First-principles data

At the r²SCAN+SOC level, PtZn2Zr (110) (F-43m) (d_slab = 8.9 Å) shows a surface energy of 1.52 J/m2.

At the r²SCAN+rVV10 level, the (010) surface of CuZnGaSe3 (Cm) (4.0 Å film) (remark: doubtful: it includes the strain energy of another functional's geometry) shows a surface energy of 0.45 J/m2.

According to HSE06, the (010) surface of NbPtGe (Pnma) (5.9 Å film) (remark: doubtful: it includes the strain energy of another functional's geometry) has a surface energy of 2.10 J/m2.

At the WC level, L10 CoNi (110) (d_slab = 8.6 Å) (remark: doubtful: it includes the strain energy of another functional's geometry) shows a surface energy of 3.03 J/m2.

According to HSE06, AlNNiSc (100) (P4/nmm) (d_slab = 8.3 Å) (remark: doubtful: it includes the strain energy of another functional's geometry) has a surface energy of 1.60 J/m2.

According to PBEsol, Sc2Si3 (100) (Fdd2) (d_slab = 6.7 Å) has a surface energy of 1.31 J/m2.

According to r²SCAN, Ir5Mo4V (110) (P4/mmm) (d_slab = 5.8 Å) has a surface energy of 3.39 J/m2.

According to r²SCAN+D3(BJ)-ATM, BNb2Ru6 (111) (Fm-3m) (d_slab = 13.6 Å) has a surface energy of 3.12 J/m2.

According to r²SCAN, the (010) surface of GaAl3P2Sb2 (Cm) (10.3 Å film) has a surface energy of 0.69 J/m2.

At the LDA level, Ag3MgZn3 (10-10) (P63/m) (d_slab = 13.0 Å) (remark: doubtful: it includes the strain energy of another functional's geometry) shows a surface energy of 1.55 J/m2.

At the PET-OMAD-S (machine-learned potential) level, Br6Cs2IrLi (11-20) (P-3m1) (d_slab = 14.9 Å) shows a surface energy of 0.14 J/m2.

According to r²SCAN, the (110) surface of MnRuCoSi (F-43m) (8.1 Å film) (remark: doubtful: it includes the strain energy of another functional's geometry) has a surface energy of 2.29 J/m2.